Computed values

| Compound | Space group | System | Functional | Result |
|---|---|---|---|---|
| half-Heusler ScPdBi | - | T = 600 K | r2SCAN meta-GGA | third-order anharmonic force in classically sampled thermal configurations as a percent of the harmonic force 25; percent of heat-carrying phonon scattering due to four-phonon processes 10; percentage contribution of tunneling to thermal conductivity 1 |
| monoclinic Cu2CdIn2Se5 | Cm, #8 | T = 300 K | r2SCAN+rVV10 | third-order anharmonic force in classically sampled thermal configurations as a percent of the harmonic force 23; percent of heat-carrying phonon scattering due to four-phonon processes 24; percentage contribution of tunneling to thermal conductivity 3 |
| rhombohedral CaNi(CO3)2 | R-3, #148 | T = 300 K | r2SCAN+U | third-order anharmonic force in classically sampled thermal configurations as a percent of the harmonic force 13; percent of heat-carrying phonon scattering due to four-phonon processes 10; percentage contribution of tunneling to thermal conductivity 5 |
| rhombohedral Mg2CoF6 | R3, #146 | T = 300 K | r2SCAN+U | third-order anharmonic force in classically sampled thermal configurations as a percent of the harmonic force 20; percent of heat-carrying phonon scattering due to four-phonon processes 5; percentage contribution of tunneling to thermal conductivity 6 |
| MnOF | P41212 | at 300 K | r2SCAN+U | third-order anharmonic force in classically sampled thermal configurations as a percent of the harmonic force 15; percent of heat-carrying phonon scattering due to four-phonon processes 10; percentage contribution of tunneling to thermal conductivity 4 |
| monoclinic RuSbO4 | P21/c, #14 | T = 300 K | r2SCAN meta-GGA | third-order anharmonic force in classically sampled thermal configurations as a percent of the harmonic force 13; percent of heat-carrying phonon scattering due to four-phonon processes 4; percentage contribution of tunneling to thermal conductivity 1 |
| zircon-type hafnium(IV) silicate | - | T = 300 K | r2SCAN meta-GGA | third-order anharmonic force in classically sampled thermal configurations as a percent of the harmonic force 12; percent of heat-carrying phonon scattering due to four-phonon processes 3; percentage contribution of tunneling to thermal conductivity 2 |
| rhombohedral BaPtF | R-3m, #166 | T = 300 K | r2SCAN meta-GGA | third-order anharmonic force in classically sampled thermal configurations as a percent of the harmonic force 19; percent of heat-carrying phonon scattering due to four-phonon processes 7; percentage contribution of tunneling to thermal conductivity 1 |
| orthorhombic Ca2BiVO6 | Cmc21, #36 | T = 300 K | r2SCAN meta-GGA | third-order anharmonic force in classically sampled thermal configurations as a percent of the harmonic force 15; percent of heat-carrying phonon scattering due to four-phonon processes 15; percentage contribution of tunneling to thermal conductivity 23 |
| rhombohedral Ni2HfSnO6 | R3, #146 | T = 600 K | r2SCAN+U | third-order anharmonic force in classically sampled thermal configurations as a percent of the harmonic force 22; percent of heat-carrying phonon scattering due to four-phonon processes 6; percentage contribution of tunneling to thermal conductivity 7 |
| cubic Ti7SiN8 | Fm-3m, #225 | T = 600 K | r2SCAN meta-GGA | third-order anharmonic force in classically sampled thermal configurations as a percent of the harmonic force 19; percent of heat-carrying phonon scattering due to four-phonon processes 7 |
| wolframite-type ScTaO4 | P2/c | at 600 K | r2SCAN meta-GGA | third-order anharmonic force in classically sampled thermal configurations as a percent of the harmonic force 20; percent of heat-carrying phonon scattering due to four-phonon processes 7; percentage contribution of tunneling to thermal conductivity 14 |